First-principles data

Al1 Pt1 Tc1 Ti1 (F-43m, no. 216)
functional: r²SCAN+rVV10+SOC
formation energy: -0.94 eV/atom

Co1 Cu8 Fe1 Pt6 (P-1, no. 2)
functional: PET-OMat-S (machine-learned potential)
transverse speed of sound in a polycrystal: 2.240 km/s
elastic Debye temperature: 314.6 K

Ba1 P1 Pd1 (P2$_1$3, no. 198), neutral Ba monovacancy (VBa), 24-atom cell
functional: DFT (PBEsol)
density of states within about 0.4 eV of the Fermi level: 0.432 states/eV per atom

Y7LuAsP3Te4 (C2/m), far pair
functional: DFT (PBEsol)
remark: doubtful: the cell, or its vacuum, may be too small for this result
interaction energy of the pair (negative for attraction): 0.018 eV

La1 Si1 Zn1 (I4$_1$md, no. 109)
functional: DFT (PBEsol)
formation energy: -0.65 eV/atom

rhombohedral sodium azide(10-10) surface, 10.5 Å film
functional: DFT-LDA
ionization potential: 4.31 eV

Cd1 Se2 Zn1 (Pmn2$_1$, no. 31)
functional: WC
remark: doubtful: it includes the strain energy of another functional's geometry
energy of mixing from ZnSe and CdSe in the P42/mnm structure: 18.40 meV/atom

C2 Co1 La1 (Cc, no. 9), Mn on the Co site (MnCo), 1 in 8
functional: MACE-MPA-0 (machine-learned potential)
substitution energy: 0.30 eV

O8 Rb1(100) surface (C2/m, no. 12), 7.0 Å film
functional: HSE06 hybrid DFT
density of states within about 0.2 eV of the Fermi level: 0.177 states/eV per atom

Sc2AlSi2 (C2/m), Ga substituting for Si, 1 in 12
functional: HSE06 hybrid DFT
substitution energy: 0.52 eV

Ba1 O2 Sr1 (P4/mmm, no. 123)
functional: DFT (PBEsol)
bulk modulus: 84 GPa

P2 Rh3 (C222, no. 21)
functional: HISS
density of states within about 0.4 eV of the Fermi level: 0.302 states/eV per atom

Ag1 As3 Ge2 (Cc, no. 9)
functional: DFT-LDA
remark: doubtful: it includes the strain energy of another functional's geometry
formation energy: 0.07 eV/atom

La2 Mg5 Y1(110) surface (I4/mmm, no. 139), 12.9 Å film
functional: MS-PBEl
density of states within about 0.2 eV of the Fermi level: 0.982 states/eV per atom

Ca1 Ga2 La1 Pd4(11-20) surface (P-6m2, no. 187), 10.9 Å film
functional: r2SCAN meta-GGA
work function: 3.58 eV

As1 Sc3 Te1(100) surface (P2$_1$/m, no. 11), 12.8 Å film
functional: r2SCAN meta-GGA
density of states within about 0.2 eV of the Fermi level: 0.915 states/eV per atom

Au1 Ir3 Si4 Y2 (C222, no. 21), As on the Si site (AsSi) (site 2 of 3), 1 in 12
functional: DFT (PBEsol)
substitution energy: 0.77 eV

Hf2 Si2 Ta1(100) surface (P4/mbm, no. 127), 16.9 Å film
functional: DFT-LDA
work function: 4.21 eV

Mg1 Rh1 Si2(010) surface (Cmcm, no. 63), 8.9 Å film
functional: r2SCAN meta-GGA
work function: 3.53 eV

Co1 Ni1(11-20) surface (P-6m2, no. 187), 7.3 Å film
functional: DFT (PBEsol)
work function: 4.53 eV

B5 Ir3 Mo2 (Imm2, no. 44), neutral Ir monovacancy (VIr) (4-fold site), 50-atom cell, from the pure elements
functional: DFT (PBEsol)
formation energy: 3.53 eV

Hg1 Se4 Zn3 (Pmn2$_1$, no. 31)
functional: HSE06 hybrid DFT
calculated widest gap near the Fermi level: 1.611 eV
calculated gap between filled and empty levels: 1.611 eV

Zn2SnSe4 (I-42m), Sb substituting for Sn, 1 in 5
functional: DFT-LDA
remark: doubtful: it includes the strain energy of another functional's geometry
substitution energy: 1.37 eV

Co1 Ir2 Ru3 (P-3m1, no. 164)
functional: PBEsol+DMFT
largest lasting moment of a d shell in the paramagnet: 0.623 μB
largest instantaneous moment of a d shell: 1.623 μB
mass enhancement of the quasiparticles: 1.439